Simulation summary

La2Se2S (space group P-3m1) by vdW-DF-cx (remark: doubtful: it relaxed to a cell whose proportions differ from the given one's by over 8%) -> directional harmonic mean hole mass ⟨1/m_h*⟩⁻¹ 0.603 m0